Calculated properties

Within DFT (PBEsol), the (110) surface of SrCaAg2 (P4/mmm) (5.3 Å film) is found to have a work function φ of 2.52 eV.